| crystal | symmetry | functional | plasma frequency ωp [eV] | Fermi velocity vF (rms) [×10⁵ m/s] | product of resistivity and mean free path [×10⁻¹⁶ Ω m²] | lowest Drude plasma frequency [eV] | max. plasma freq. [eV] | product of bulk resistivity and mean free path (ρ0λ) along the optimal axis [×10⁻¹⁶ Ω m²] |
|---|---|---|---|---|---|---|---|---|
| BaHfBi2 | R-3m | r2SCAN+rVV10 | 2.17 | 5.83 | 62.7 | 1.93 | 2.28 | 57.6 |
| monoclinic AgIn3Zn | No. 11 | r2SCAN meta-GGA | 6.85 | 11.2 | 12.6 | 5.87 | 7.90 | 9.97 |